First-principles data

r2SCAN run on Fe3NiZnB4 [Imm2] finished: net magnetic moment μ = 0.6 μ_B/atom
HSE06 run on CaSm2BeO5 [Pmc21] (remark: 4f moments left out) finished: net magnetic moment μ = 0.0 μ_B/atom
r2SCAN run on KNiSnO4 [C2] finished: net magnetic moment μ = 0.0 μ_B/atom
r2SCAN run on CoIr3Be3 [R-3] finished: net magnetic moment μ = 0.3 μ_B/atom
r2SCAN run on ScNiC [P42/mmc] finished: net magnetic moment μ = 0.0 μ_B/atom
r2SCAN run on BaCu2F8 [I422] finished: net magnetic moment μ = 0.0 μ_B/atom
r2SCAN run on UTi2N2 [P-3m1] finished: net magnetic moment μ = 0.1 μ_B/atom
r2SCAN+rVV10 run on RuReBr6 [P-31m] finished: net magnetic moment μ = 0.0 μ_B/atom
r2SCAN run on SrLa2Pt3Bi4 [I-42d] finished: net magnetic moment μ = 0.0 μ_B/atom
PBE run on pre-perovskite PbTiO3 [I4/m] finished: net magnetic moment μ = 0.0 μ_B/atom
r2SCAN run on U2WC3 [P-3m1] finished: net magnetic moment μ = 0.0 μ_B/atom
r2SCAN+U run on BaLaCoMnO6 [P-1] finished: net magnetic moment μ = 0.0 μ_B/atom
r2SCAN run on K2Mn5O10 [C2/m] finished: net magnetic moment μ = 0.0 μ_B/atom
r2SCAN+D4 run on CH4SCl4 [P-1] finished: net magnetic moment μ = 0.0 μ_B/atom
r2SCAN+U run on MnFe(PO4)2 [Pmc21] finished: net magnetic moment μ = 0.0 μ_B/atom
r2SCAN run on NaY2C [P-3m1] finished: net magnetic moment μ = 0.2 μ_B/atom
PBE run on Ca6La3C [R-3m] finished: net magnetic moment μ = 0.0 μ_B/atom
r2SCAN+rVV10 run on Mn3Fe2Cl12 [R-3] finished: net magnetic moment μ = 0.3 μ_B/atom
r2SCAN run on CaRhGe [Pnma] finished: net magnetic moment μ = 0.0 μ_B/atom
r2SCAN+rVV10 run on Sb4O5Br2 [P21/c] finished: net magnetic moment μ = 0.0 μ_B/atom
r2SCAN+D4 run on (SBrF2)(AsF6) [P21] finished: net magnetic moment μ = 0.0 μ_B/atom
r2SCAN+rVV10 run on KCo2O4 [P21/m] (remark: the magnetic order is undecided) finished: net magnetic moment μ = 0.1 μ_B/atom
r2SCAN run on RbLaRu2O6 [R32] finished: net magnetic moment μ = 0.4 μ_B/atom
r2SCAN+rVV10 run on KNaZnPb [Pmmn] finished: net magnetic moment μ = 0.0 μ_B/atom